Compound  Space group  System  Method  Remark  Result
SD-Li₂PO₂N  -  -  r2SCAN meta-GGA  -  electron polaron coupling constant α 1.74; Eb (electron polaron) 178 meV; polaron mass for electrons 0.83 m_0; hole Fröhlich parameter αh 6.11; mean energy of the longitudinal polar phonons 100 meV
Ca4Sb2Te  I-42d  at 600 K  r2SCAN+rVV10  -  upper cut-off frequency enclosing 50% of the integrated spectral thermal conductivity κ(ω) for 100 nm grains 47 1/cm; upper cut-off frequency enclosing 90% of the integrated spectral thermal conductivity κ(ω) for 100 nm grains 126 1/cm
InAgTeSe  #24  -  r2SCAN+rVV10  -  per-axis rms displacement of Ag atoms from equilibrium at 0 K 0.057 Å; per-axis rms displacement of In atoms from equilibrium at 0 K 0.045 Å; per-axis rms displacement of Te atoms from equilibrium at 0 K 0.044 Å; per-axis rms displacement of Se atoms from equilibrium at 0 K 0.048 Å
SrAs  #189  -  r2SCAN meta-GGA  signs depend on the cell's orientation  second-order NLO tensor element d11 -3.98 pm/V